crystal	space group	system	functional	remark	result
GaB4As3PSb	P1	-2.4% uniaxial strain along [100], other dimensions held	PBEsol	-	energy relative to the unstrained cell 6.261 meV/atom; uniaxial stress, positive in tension -5.468 GPa
HfO2	P42/nmc	-3.6% biaxial strain in the (001) plane, other dimensions held	PBEsol	-	energy relative to the unstrained cell 62.70 meV/atom; mean in-plane stress, positive in tension -27.41 GPa
SnMgN2	I-42d	+2% uniaxial strain along [100], other dimensions held	r2SCAN	-	energy relative to the unstrained cell 2.797 meV/atom; uniaxial stress, positive in tension 3.512 GPa
RhKSe2	R3m	+3% biaxial strain in the (0001) plane	PBEsol	-	energy relative to the unstrained cell 15.51 meV/atom; mean in-plane stress, positive in tension 3.581 GPa
TiAgCuFr2S4	C222	-2% uniaxial strain along [010]	SCAN+rVV10	-	energy relative to the unstrained cell 1.377 meV/atom; uniaxial stress, positive in tension -0.773 GPa
InAl7N5AsP2	Pm	+2% uniaxial strain along [010], other dimensions held	PBEsol	-	energy relative to the unstrained cell 3.348 meV/atom; uniaxial stress, positive in tension 3.863 GPa
Sr3CuAg2As3	R32	-1% biaxial strain in the (10-10) plane	PET-OMAD-S (machine-learned potential)	-	energy relative to the unstrained cell 1.784 meV/atom; mean in-plane stress, positive in tension -1.184 GPa
MoW3S3Se5	P3m1	+2% biaxial strain in the (0001) plane	PET-OMAD-S+D3(BJ) (machine-learned potential)	-	energy relative to the unstrained cell 11.99 meV/atom; mean in-plane stress, positive in tension 5.185 GPa
PdRb2H6	Fm-3m	-1.6% uniaxial strain along [110]	LDA	-	energy relative to the unstrained cell 0.353 meV/atom; uniaxial stress, positive in tension -0.338 GPa
Al2In3PSb4	R3m	+3% biaxial strain in the (0001) plane, other dimensions held	PBEsol	-	energy relative to the unstrained cell 19.18 meV/atom; mean in-plane stress, positive in tension 3.141 GPa
HfIr3	Pm-3m	+2.25% shear strain between [001] and [110]	PET-OMat-S (machine-learned potential)	-	energy relative to the unstrained cell 4.950 meV/atom; shear stress 4.505 GPa
ZnO	F-43m	-2.4% uniaxial strain along [001]	LDA	-	energy relative to the unstrained cell 1.220 meV/atom; uniaxial stress, positive in tension -1.192 GPa
wurtzite CdO	P63mc	-1% uniaxial strain along [1-100]	MACE-MPA-0 (machine-learned potential)	-	energy relative to the unstrained cell 0.277 meV/atom; uniaxial stress, positive in tension -0.516 GPa
Hf3Fe2Ni	P4/mmm	+3% uniaxial strain along [100]	WC	doubtful	energy relative to the unstrained cell 9.042 meV/atom
rhombohedral perovskite AlBiO3	-	+2.4% biaxial strain in the (11-20) plane	r2SCAN+D3(BJ)-ATM	-	energy relative to the unstrained cell 10.69 meV/atom; mean in-plane stress, positive in tension 6.151 GPa
NbAs2	C2/m	+1.5% biaxial strain in the (100) plane	N12	-	energy relative to the unstrained cell 5.954 meV/atom; mean in-plane stress, positive in tension 3.990 GPa
Rb3KCl4F4	Amm2	+5.4% shear strain between [001] and [100]	MACE-MPA-0 (machine-learned potential)	-	energy relative to the unstrained cell 0.336 meV/atom; shear stress 0.088 GPa
wurtzite BAs	P63mc	+0.5% biaxial strain in the (10-10) plane	r2SCAN	-	energy relative to the unstrained cell 0.765 meV/atom; mean in-plane stress, positive in tension 1.865 GPa
RuPt2Al4	R-3m	-1% uniaxial strain along [0001]	PET-OMAD-S (machine-learned potential)	-	energy relative to the unstrained cell 1.096 meV/atom; uniaxial stress, positive in tension -2.414 GPa
Al3PAs2	P3m1	+0.8% biaxial strain in the (0001) plane	r2SCAN	-	energy relative to the unstrained cell 1.585 meV/atom; mean in-plane stress, positive in tension 1.428 GPa
Sc2O2Se	P-3m1	-3% uniaxial strain along [0001]	r2SCAN	-	energy relative to the unstrained cell 8.225 meV/atom; uniaxial stress, positive in tension -5.981 GPa
hexagonal ZrO	-	+5.4% shear strain between [0001] and [1-100]	PET-OMat-S (machine-learned potential)	-	energy relative to the unstrained cell 17.15 meV/atom; shear stress 7.601 GPa
Li2O	Fm-3m	+0.8% biaxial strain in the (110) plane	LDA	-	energy relative to the unstrained cell 0.618 meV/atom; mean in-plane stress, positive in tension 1.581 GPa
Cu8PtNi	P4/m	+1.6% biaxial strain in the (001) plane, other dimensions held	PBEsol	-	energy relative to the unstrained cell 6.905 meV/atom; mean in-plane stress, positive in tension 5.691 GPa
ordered In0.5Al0.5N	P3m1	+0.8% uniaxial strain along [1-100]	PBEsol	-	energy relative to the unstrained cell 0.589 meV/atom; uniaxial stress, positive in tension 1.666 GPa
ordered Ga0.25Al0.75N	R-3m	-3% biaxial strain in the (0001) plane, other dimensions held	PBEsol	-	energy relative to the unstrained cell 36.48 meV/atom; mean in-plane stress, positive in tension -24.18 GPa
Ca4N2ClI	R-3m	+2.4% biaxial strain in the (11-20) plane, other dimensions held	PBEsol	-	energy relative to the unstrained cell 9.702 meV/atom; mean in-plane stress, positive in tension 3.020 GPa
K2PbSTe	P21/m	+2.4% shear strain between [100] and [010]	r2SCAN	-	energy relative to the unstrained cell 0.228 meV/atom; shear stress 0.078 GPa
HgTe	F-43m	-1% uniaxial strain along [110]	B3PW91	doubtful: the reference from which the result counts may be unsound	energy relative to the unstrained cell -0.698 meV/atom
La2Mg3Ba	P4/mmm	-4.5% uniaxial strain along [110]	PET-OMAD-S (machine-learned potential)	-	energy relative to the unstrained cell 2.972 meV/atom; uniaxial stress, positive in tension -0.789 GPa
Ir3CoSb4Te4	R3	-1.2% biaxial strain in the (0001) plane	SCAN+rVV10	-	energy relative to the unstrained cell 5.367 meV/atom; mean in-plane stress, positive in tension -3.444 GPa
TlCs4Br5	I4	+0.5% biaxial strain in the (001) plane	MACE-MPA-0 (machine-learned potential)	-	energy relative to the unstrained cell 0.182 meV/atom; mean in-plane stress, positive in tension 0.120 GPa